Calculated properties

Within DFT (r2SCAN), the recoil ejection of CuCl from the surface of initially clean Cu(111) surface with Cl at a coverage of 18.2 × 10¹⁴ cm⁻² (outward normal recoil on the CuCl moiety as a whole, bridging ligands shared with neighbours included, surface coordination 1 Cu-Cu/3 Cu-Cl/2 Cl-Cu, Cu 1.75 Å down from the highest atom, 0.66 nm² surface cell, 0 K) is found to have a length of its Cu-Cu bond to the surface (before the kick) of 3.06 Å, an average Cu-Cl bond length to the surface before the kick of 2.34 Å, an average Cl-Cu bond length to the surface before the kick of 2.36 Å, a d_Cu–Cl (intragroup, before kick) of 2.28 Å, a Σq_Bader of the group before the kick of 0.23 e and a pre-recoil Bader charge Q_B of the Cu that receives the kick of 0.79 e.